| formula | space group | system | method | remark | m<sub>e</sub>* [m0] |
|---|---|---|---|---|---|
| C<sub>3</sub>H<sub>9</sub>ClSi | P2<sub>1</sub>/m, no. 11 | biaxial ε<sub>∥</sub> = +1%, (100) plane | SG4 | - | 0.57 |
| ordered NaTaSe<sub>1.5</sub>S<sub>0.5</sub> | P3m1, no. 156 | +2% biaxial strain in (0001), no Poisson relaxation | MGGAC | doubtful | 0.56 |